Calculated properties

Calculations on tetragonal CuMn2S4Sc in P4/mmm with DFT (PBE) yield a heat of formation of -0.53 eV atom⁻¹.
With DFT (PBE), we obtain for hexagonal Ga2MgMn6Sn4 in P6/mmm a heat of formation of -0.03 eV atom⁻¹.
With PET-OMat-S (machine-learned potential), we obtain for BaNi2GeAs in C2/m (C2/m order with 44% unlike pairs) a heat of formation of -0.56 eV atom⁻¹.
With DFT (r2SCAN), we obtain for tetragonal AsBiMn2Na2 in P4mm (remark: doubtful: it includes the strain energy of another functional's geometry) a heat of formation of -0.36 eV atom⁻¹.
Calculations on rhombohedral HgMn2Ni4Si in R-3m with DFT (PBEsol) yield a heat of formation of -0.16 eV atom⁻¹.
Calculations on rhombohedral GeO4Zn3 in R3m with MACE-MPA-0 (machine-learned potential) (remark: doubtful: it includes the strain energy of another functional's geometry) yield a heat of formation of -1.38 eV atom⁻¹.
Calculations on Hf2Zr3TiN6 in Cm with DFT (PBE) (remark: doubtful: it includes the strain energy of another functional's geometry) yield a heat of formation of -1.72 eV atom⁻¹.
Calculations on Sb3AlN3As in P3m1 with DFT (PBEsol) yield a heat of formation of 0.09 eV atom⁻¹.
Calculations on rhombohedral VW in R-3m with MACE-MPA-0 (machine-learned potential) yield a heat of formation of -0.08 eV atom⁻¹.
With DFT (PBE), we obtain for monoclinic Al2As2KLa in Pm a heat of formation of -0.49 eV atom⁻¹.
Calculations on hexagonal Si2Y with DFT (PBEsol) yield a heat of formation of -0.62 eV atom⁻¹.
With DFT (LDA), we obtain for Ga2PSb in F-43m (remark: doubtful: it includes the strain energy of another functional's geometry) a heat of formation of -0.19 eV atom⁻¹.